Simulation summary

When InSn2Te3(11-20) surface in No. 164 (4.4 Å film) is calculated with HSE06 hybrid DFT (remark: doubtful: it includes the strain energy of another functional's geometry), the surface energy σ is 0.15 J/m².